Computed values

| crystal | space group | system | theory | longest distance from O to its first shell of neighbours [Å] | mean transverse strain [%] |
|---|---|---|---|---|---|
| Sn2GeSiO8 | Cmm2 | under uniaxial strain of -3% in the [001] direction | PBEsol | 2.038 | 1.082 |